DFT results

Si(100)-(2×1), with one H on each dimer atom, after adding 2.5 HCl per nm², one impact of a neutral 25 eV Ar atom, incident along the normal, on a line that passes 0.89 Å from H 0.8 Å below the top and 0.40 Å from Si 2.1 Å below the top, slab at 0 K, depths below the host's highest atom, negative above it by r2SCAN molecular dynamics (remark: one trajectory, not a mean) -> kinetic energy of the slab (at 1.2 fs) 0.00 eV, kinetic energy of the slab (at 7.1 fs) 0.00 eV, kinetic energy of the slab (at 13.1 fs) 0.09 eV, kinetic energy of the slab (at 19 fs) 1.13 eV, kinetic energy of the slab (at 25.6 fs) 1.33 eV, kinetic energy of the slab (at 31.2 fs) 4.30 eV
a Si dangling bond (backed by three O) near the interface of SiO2 on Si0.5Ge0.5(001) strained to Si, 3.6 Å into the amorphous SiO2 from interface 2, total charge 0, reaction: Si-H + NH3 → Si-NH2 + H2 by RPBE (remark: one path at one site in one model; the reactants have a lower arrangement; not checked against measurements) -> energy of the initial state relative to the neutral passivated site alone and NH3 in the gas 0.68 eV
AlClF2* → AlClF* + F* step on Al-terminated D0₂₃-ZrAl3(110) by harmonic transition-state theory on r2SCAN+rVV10//rev-vdW-DF2 (remark: the same calculation in rev-vdW-DF2 missed its lab check on barriers) -> log10 of the forward rate constant in s⁻¹ (200 °C) 6.8, log10 of the forward rate constant in s⁻¹ (300 °C) 7.9, log10 of the forward rate constant in s⁻¹ (400 °C) 8.7, log10 of the backward rate constant in s⁻¹ (300 °C, per site at unit coverages) 10.2, log10 of the reaction probability per collision from the gas (300 °C) 0.0
H2* → 2 H* on silicon-terminated NiSi2(111) precovered with 9.5 chlorine atoms per square nanometre, 1.15 nm² cell by harmonic transition-state theory on optB88-vdW//rev-vdW-DF2 (remark: the same calculation in rev-vdW-DF2 missed its lab check on clean surfaces' barriers; the surface itself rearranges; DFT didn't follow the whole path) -> log10 of the forward rate constant in s⁻¹ (200 °C) -1.3, log10 of the forward rate constant in s⁻¹ (300 °C) 0.6, log10 of the forward rate constant in s⁻¹ (400 °C) 1.9, log10 of the backward rate constant in s⁻¹ (300 °C, per site at unit coverages) 3.1, log10 of the reaction probability per collision from the gas (300 °C, if the layer doesn't block it) -11.0
hydroxylated (-111) surface of monoclinic HfO2 with 2.3 terminal and 2.3 bridging OH groups per nm², Cl atom (in CH3Cl2Si; bonded to Si; accepting an H bond from O) of reacted SiMeCl3 (split into CH3Cl2Si (on Hf and O) and Cl (on Hf)), coverage 0.76 per nm² by PBEsol ΔSCF on r2SCAN+rVV10 geometries (remark: not checked against measurements; other products may be lower) -> core-level Cl 2p3/2 binding-energy shift (relative to Cl bonded to Si in gaseous SiMeCl3) -1.11 eV
amorphous In-Ga-Zn-O (In:Ga:Zn = 2:3:1), O atom (bonded to 2 Ga and 1 Zn; 3.11 Å from the defect) at interstitial H (charge +1; as a hydroxyl; nearest metals Ga at 2.4 Å, In at 2.5 Å, Ga at 2.5 Å, Ga at 2.8 Å and Ga at 3.0 Å) by HSE06 on r2SCAN geometries (remark: such values missed their lab check; a learned potential made the glass; includes a lasting rearrangement of the glass) -> quadrupole coupling C_Q of ¹⁷O 4.04 MHz
tungsten (110) surface, bare before adsorption, with 1.2 × 10¹⁴ Br atoms/cm² adsorbed, reaction Br(g) → Br(surface), 0.85 nm² cell by r2SCAN+rVV10 (remark: this method missed its lab check) -> mean reaction energy (from zero up to this coverage) -4.07 eV
O_3≡Si• defect near the SiO2/Si(001) interface (model 2), 2.6 Å into the amorphous SiO2 from interface 1, total charge 0, reaction: Si• + HF → Si-F + H by hybrid DFT (HSE06) (remark: one path at one site in one model; may include a change elsewhere in the stack; not checked against measurements) -> reaction energy from separated reactants to separated products -1.02 eV